## clean rutile TiO2(110), ordered monolayer of the amine C6H7N (R-NH2 → RNH2*, R = phenyl), 2.61 molecules/nm², 1 per cell
rev-vdW-DF2 results
remark: sensitive to the slab's thickness
avg. no. of bonds to substrate: 1 per molecule
N_ads–Ti_surf bond distance: 2.32 angstrom